Calculated properties

The reaction OH* + benzotriazole → C6H4N3* + H2O on methylated amorphous SiO₂ as a model for SiOCH, with 2.8 Si–CH₃ nm⁻² and 1.4 OH nm⁻² (surface cell area 1.45 nm², p = 10 Pa) was studied in transition-state theory on r²SCAN+rVV10 (remark: this method missed its lab check on sticking probabilities; one patch of a glass that a learned potential made; the slab may have a lower form), where its log10 of the net rate per site in s⁻¹ at 150 °C, ignoring competing reactions equals -7.4, its log10 of the net rate per site in s⁻¹ at 250 °C, ignoring competing reactions equals -6.4, its log10 of the net rate per site in s⁻¹ at 350 °C, ignoring competing reactions equals -5.6 and its log10 of the net rate per site in s⁻¹ at 450 °C, ignoring competing reactions equals -5.1.